Task: estimate the r2SCAN+rVV10 result for the barium strontium antimonide Ba₃Sr₂Sb₃ (space group P6₃/mcm).
Answer: in-plane (ab) hole effective mass 1.9 m0 and m_h* along c 5.8 m0

Q: What does r2SCAN meta-GGA give for LaRuSbO₆ (space group P312)?
A: The hole effective mass m_p* is 9.5 m0, the density-of-states mass m_d* for holes is 11 m0 and the effective valence band density of states (300 K) is 8.7e+20 cm^-3.